formula & case & theory & remark & result \\
\hline
Pca2₁ HfO$_2$:N (3.12% anion-site substitution, 1.56% of O sites vacant for charge compensation) & (001) film at -2% biaxial strain, Hf32O61N2 cell, lowest unconstrained path found for polarization reversal in 32 formula units & r2SCAN & not checked against measurements; the path passes a structure below both polar states & switching barrier 42.5 meV per formula unit \\
wurtzite GaN with 2.08% of the anions replaced by P & stress-free conditions, Ga$_{48}$PN$_{47}$ computational cell, concerted polarization reversal of the whole cell via the layered hexagonal geometry & LDA & not checked against measurements & switching barrier 489.2 meV per formula unit; energy of the reversed state relative to the start, with the dopants left in place 0.0 meV per formula unit; spontaneous polarization (half the charge switched along c) 135.4 μC/cm² \\